DFT results

When a thin film exposing the (001) face of nickel monosilicide (thickness ~8 Å, Al replacing the outermost Si atoms) is calculated with PBEsol, the density of states N(E) averaged over approximately E$_F$ ± 0.2 eV is 0.376 states/eV per atom.